With HSE, we obtain for MgBeZn4S6 in Cm (+1% uniaxial strain along [100]) a V/N of 19.4 Å3/atom. With r²SCAN, we obtain for VMo2Se6 in P-31m (remark: doubtful: it includes the strain energy of another functional's geometry) a formation energy of -0.60 eV/atom. Calculations on Sc3AlN4 in P2_1/m with GGA-PBEsol yield an energy relative to the P2/m ordering of -21.71 meV/atom. Calculations on Nb5Te2 in I4/mmm ((001) plane strained biaxially by -1%) with rev-vdW-DF2 yield a mean density of states in a window of roughly ±0.2 eV centred on EF of 0.887 states/eV per atom, a strain-induced change in total energy of 3.407 meV/atom and an average in-plane stress (tensile positive) of -2.155 GPa. Calculations on Cr4MoN3 in P63/mmc with r²SCAN (remark: not the ground state; doubtful) yield a V/N of 10.5 Å3/atom. With r²SCAN, we obtain for ZnCu7 in Fm-3m a V/N of 11.8 Å3/atom. With r²SCAN, we obtain for Ba2FeTaO6 (barium iron tantalate) in P4/mmm (ordered P4/mmm structure with 33% unlike-atom pairs) a magnetic moment of 0.47 μB per atom. Calculations on La2PAs in P4/mmm with HSE (remark: doubtful: the gap is so narrow that the bands may be crossed or inverted) yield a computed VBM–CBM gap of 0.04 eV.